Computed values

1. cubic perovskite KNiF3 (Pm-3m), +2.4% uniaxial strain along [110], other dimensions held: DFT (PBE) magnetic moment per atom 0.00 μB/atom
2. V3Ti3GeSi2 (P-6, hexagonal), on the lattice of Ti3Co3GeSi2: DFT (PBEsol) ⟨dNN⟩ 2.398 angstrom, average distance from the V site to its 12 nearest neighbors 2.606 angstrom
3. CdSnS2 (P4mm): rev-vdW-DF2 heat of formation -0.37 eV/atom
4. WGeSiO6 (P2, monoclinic), -1.5% uniaxial strain along [001]: MACE-MPA-0 (machine-learned potential) mean atomic volume 17.4 A^3/atom
5. ZrV3N4 (Cmmm): DFT (PBE) (remark: not the ground state; doubtful) magnetic moment per atom 0.16 μB/atom
6. ScAgF4 (P4/mmm, tetragonal): r2SCANh computed band gap 3.91 eV
7. GaAuBr4 (C2/m, monoclinic): HSEsol computed Eg^dir 2.726 eV
8. VAu3Se3S (R3m, rhombohedral): DFT (PBE) minimum optical phonon frequency ω_min at the Γ point (imaginary modes negative) 28.76 1/cm
9. Ca3SiSe (P3m1, trigonal): DFT (PBEsol) computed Eg^dir 0.735 eV
10. ferroelectric TaLiO3, +1.5% uniaxial strain along [11-20], other dimensions held: DFT (PBE) E(ε) − E(0) 1.599 meV per atom, uniaxial tensile stress (negative in compression) 3.132 GPa
11. NbInCs4Br12 (R-3m, rhombohedral), +1.6% uniaxial strain along [11-20]: DFT (PBE) mean atomic volume 40.5 A^3/atom
12. In2GeSiO7 (Cm, monoclinic): AM05 computed Eg^dir 2.523 eV
13. Lu2Se3 (R-3c, rhombohedral), on the lattice of Lu2S3: r2SCAN meta-GGA ⟨dNN⟩ 2.646 angstrom, average distance from the Se site to its 4 nearest neighbors 2.693 angstrom
14. CuAlTe2 (P3m1): DFT (PBEsol) heat of formation -0.21 eV/atom
15. GaGe (F-43m): rSCAN mean atomic volume 23.5 A^3/atom
16. HfSiO4 (F-43m): HSE06 hybrid DFT computed Eg^dir 6.327 eV
17. Al4P3N (Amm2, orthorhombic): DFT (PBE) incompressibility 93 GPa
18. SnHf3O8 (Amm2, orthorhombic): PET-MAD-S 1.6+D3(BJ) (machine-learned potential) mean atomic volume 11.1 A^3/atom
19. double perovskite InNaRb2F6: r2SCAN meta-GGA effective mass of electrons 0.58 mₑ
20. Pb3NBi (Pm-3m): DFT (PBEsol) (remark: doubtful) density of electronic states g(E) within roughly 0.2 eV on either side of the Fermi level 0.477 states/eV per atom
21. Al2YLuO6 (R32, rhombohedral), +1% biaxial strain in the (0001) plane: PET-MAD-S 1.6+D3(BJ) (machine-learned potential) E(ε) − E(0) 3.100 meV per atom, avg. in-plane stress (+ = tension) 4.997 GPa
22. ordered HfSe0.75S0.75Te0.5, atomically thin sheet: DFT (PBE) (remark: doubtful) electron work function 5.08 eV
23. AgCu3Ni2Sn2 (Pm), +2% biaxial strain in the (001) plane: SevenNet-l3i5 (machine-learned potential) mean atomic volume 14.9 A^3/atom
24. Co5Cu (P-6m2), -1.5% biaxial strain in the (0001) plane: MEAM (force field) E(ε) − E(0) 5.779 meV per atom, avg. in-plane stress (+ = tension) -5.678 GPa